According to r²SCAN+rVV10, a sheet of Hf2SSe3 (Pm) (1 layer) (remark: doubtful: it includes the strain energy of another functional's geometry) has an E_form of -1.57 eV atom⁻¹. According to GGA-PBE, Ta2O5 (Cmmm, orthorhombic) has an E_form of -2.81 eV atom⁻¹. Experiment gives Ta2O5 (phase not stated) a formation enthalpy of -488.8 kcal/mol, or -3.028 eV/atom (298 K, combustion calorimetry). At the LAK level, VWSi (P-62m) (remark: doubtful: it includes the strain energy of another functional's geometry) shows an E_form of -0.25 eV atom⁻¹. At the MACE-MPA-0 (machine-learned potential) level, Ru3Co (C2/m, monoclinic) shows an E_form of 0.10 eV atom⁻¹.